First-principles data

Within Boltzmann equation in r2SCAN+U, MnFeSiO4 (space group Pnma) (temperature: 300) is found to have a mean relative phonon linewidth at 300 K (r2SCAN+U) of 3.5 % and a coherence fraction κC/κL at 300 K (r2SCAN+U, BTE) of 15.29 %.

Within Boltzmann equation in r2SCAN+U, SrV3O8 (space group C2/c) (temperature: 300) is found to have a mean relative phonon linewidth at 300 K (r2SCAN+U) of 3.3 % and a coherence fraction κC/κL at 300 K (r2SCAN+U, BTE) of 21.00 %.

Cu3Mo2O9 (space group Pnma) was studied in Boltzmann equation in r2SCAN+U, where its mean relative phonon linewidth at 300 K (r2SCAN+U) equals 12.6 %.

Within Boltzmann equation in r2SCAN+U, Mg₂O₃V (space group P3̄m1, no. 164) is found to have a mean relative phonon linewidth at 300 K (r2SCAN+U) of 0.6 %.